TiOBr in Pmmn by DFT (r2SCAN) -> DOS within ~0.2 eV of E_F 0.544 states/eV per atom
AgFe8 in No. 139, (001) biaxial strain, ε = -2.4% by PBEsol+DMFT -> long-time d-shell moment in the paramagnet (maximum over sites) 1.857 μB, instantaneous d-shell moment (maximum over sites) 2.388 μB
wurtzite-stannite Cu2MgSe4Si by mBJ -> calculated direct gap E_g,dir 1.655 eV
CoCsS2 in No. 71, -2.25% (100) biaxial strain, out-of-plane dimension fixed by DFT (r2SCAN) -> net spin moment 0.92 Bohr magnetons per atom
Fe3B in I-42m, -3.6% biaxial strain in the (100) plane, other dimensions held by HISS -> DOS within ~0.4 eV of E_F 0.251 states/eV per atom, spin polarization near the Fermi level -22.72 %, highest spin magnetic moment among all atomic sites 2.867 μB
Ni3N in P6322, +3% biaxial strain in the (10-10) plane by HISS -> mean atomic volume 9.8 Å3/atom
LaRuCrSi2 in I-4m2 by DFT-PBEsol -> C13 94.57 GPa, C33 174.9 GPa, C44 76.71 GPa, highest spin magnetic moment among all atomic sites 2.122 μB, ν (Hill average) 0.281, longitudinal sound velocity v_l (polycrystalline) 5.638 km s⁻¹
AlPtV in No. 194, spin-polarized, FM by optPBE-vdW (remark: doubtful) -> highest spin magnetic moment among all atomic sites 0.344 μB